{"formula": "Pd vacancy on the Pd-terminated (10-11) surface of Fe2P-type Pd2Si", "case": "bulk-truncated surface, most stable termination", "xc": "DFT-r2SCAN", "remark": "not checked against measurements; the vibrations may not be converged with the k-points; a lower path may exist; the crystal distorts easily, so it may depend on the cell; may be far off, as the crystal is nearly unstable; the path runs obliquely to this direction", "Vineyard attempt frequency (along [010]) [THz]": 71}
{"formula": "the Si vacancy on Mo/Si-terminated A15 Mo3Si(211)", "case": "ideal cut, lowest-energy termination", "xc": "DFT-r2SCAN", "remark": "not checked against measurements; a lower path may exist; this ideal face wouldn't be stable in equilibrium", "Vineyard attempt frequency (across [01-1]) [THz]": 26, "magnitude of the saddle's imaginary frequency (across [01-1]) [THz]": 3.3}
{"formula": "Al vacancy on Al-terminated D023 Al3Zr(001)", "case": "bulk-truncated surface, most stable termination", "xc": "DFT-r2SCAN", "remark": "not checked against measurements; this ideal face wouldn't be stable in equilibrium", "Vineyard attempt frequency [THz]": 4.3, "magnitude of the saddle's imaginary frequency [THz]": 0.2}
{"formula": "Al surface vacancy at the fcc Al (110) surface", "case": "bulk-truncated surface", "xc": "DFT-r2SCAN", "remark": "not checked against measurements; this ideal face wouldn't be stable in equilibrium", "Vineyard attempt frequency (across [-110]) [THz]": 24, "magnitude of the saddle's imaginary frequency (across [-110]) [THz]": 2.4}
{"formula": "Co adatom on Si-terminated fluorite CoSi2(111)", "case": "bulk-truncated surface, most stable termination", "xc": "DFT-r2SCAN", "remark": "not checked against measurements; the vibrations may not be converged with the k-points; a lower form of the defect may exist; the vibrations' electronic state is unsure; this ideal face wouldn't be stable in equilibrium", "Vineyard attempt frequency [THz]": 1.4}
{"formula": "silicon vacancy on the silicon-terminated (021) face of C49-type ZrSi2", "case": "bulk-truncated surface", "xc": "DFT-r2SCAN", "remark": "not checked against measurements; another, rearranged cut of this plane is lower; this ideal face wouldn't be stable in equilibrium", "Vineyard attempt frequency (along [100]) [THz]": 20, "magnitude of the saddle's imaginary frequency (along [100]) [THz]": 2.0}
{"formula": "Al vacancy on the Al/Cu-terminated (20-1) surface of C2/m CuAl", "case": "ideal cut, cell with β = 125°", "xc": "DFT-r2SCAN", "remark": "not checked against measurements; a lower form of the defect may exist; another, rearranged cut of this plane is lower; this ideal face wouldn't be stable in equilibrium", "Vineyard attempt frequency (along [0-10]) [THz]": 41, "magnitude of the saddle's imaginary frequency (along [0-10]) [THz]": 2.7}
{"formula": "Cu adatom on Al-terminated θ-CuAl2(211)", "case": "bulk-truncated surface, most stable termination", "xc": "DFT-r2SCAN", "remark": "not checked against measurements; a lower path may exist; this ideal face wouldn't be stable in equilibrium", "Vineyard attempt frequency (across [-111]) [THz]": 430, "magnitude of the saddle's imaginary frequency (across [-111]) [THz]": 1.5}
{"formula": "AlIr", "sg": "Pm-3m", "case": "Ir on Al's site paired with one Al vacancy", "xc": "DFT-r2SCAN", "remark": "not checked against measurements; an unusually small prefactor, for which the harmonic approximation is untested", "Vineyard attempt frequency [THz]": 0.092}
{"formula": "Si adatom on the Si-terminated (011) surface of MnP-type RhSi", "case": "bulk-truncated surface, most stable termination", "xc": "DFT-r2SCAN", "remark": "not checked against measurements", "Vineyard attempt frequency (along [100]) [THz]": 1.1, "magnitude of the saddle's imaginary frequency (along [100]) [THz]": 3.3}